Computed values

formula  space group  case  theory  remark  result
HfB₂  P6/mmm  Cr dissolved, rich limits from the elemental reference phases or the onset of spontaneous vacancy formation, neglecting secondary compound phases  RPBE on r2SCAN geometries  the same calculation in r2SCAN missed its lab check; may not be converged with the cell's size; this route is in doubt  equilibrium activation energy Q for diffusion via Hf vacancies in the Hf-rich limit, measured from its lowest-energy site 9.48 eV; activation energy for Hf-vacancy-mediated diffusion at equilibrium under B-rich conditions, referenced to the most stable site 6.55 eV
HfN  Fm3̄m  Zr dissolved, rich limits from the elemental reference phases or the onset of spontaneous vacancy formation, neglecting secondary compound phases  r2SCAN  this method missed its lab check  equilibrium activation energy Q for diffusion via Hf vacancies in the Hf-rich limit, measured from its lowest-energy site 5.63 eV; activation energy for Hf-vacancy-mediated diffusion at equilibrium under N-rich conditions, referenced to the most stable site 4.75 eV